Calculated properties

At the ωB97M-V//r2SCAN+rVV10 level, the reaction Hf(acac)* + F* + Sn(acac)2(g) → Hf(acac)2* + SnF(acac)(g) at a top Hf atom (originally bonded to 6 F; already out on the surface, 6.3 Å from its lattice site) on fluorinated m-HfO₂(1̄11) with 18.3 F/nm² (1.31 nm² supercell with the surface rebuilt) (remark: not checked against measurements; the surface has many rebuilt forms, and lower ones may exist; the surface is metastable, as it has a lower form) shows a ΔE_uptake of the ligand of -1.04 eV.